DFT-HSE06 predicts that Se on Si's site next to a vacancy of Si in diamond cubic Si (Fd-3m) (charge +1, spin 1/2, about Cs symmetry, nucleus: Si with 4 Si at 2.35 to 2.36 Å, 5.89 Å from the atom with the most spin) has a net spin on the atom (in its Voronoi cell) of 0.015 electrons, a net s spin on the atom (in its PAW sphere) of 0.001 electrons and a net p spin on the atom (in its PAW sphere) of 0.005 electrons.